DFT results

hexagonal Nb2V3Al (P63/mmc, #194) / PET-MAD-S 1.6 (machine-learned potential) (remark: without LO-TO splitting) / maximum zone-center phonon frequency (no LO-TO splitting) 412 cm^-1
tetragonal LaTaGe (P4/nmm, #129), (100) facet, 8.1 Å film / HSEsol / theoretical E_g 0.00 eV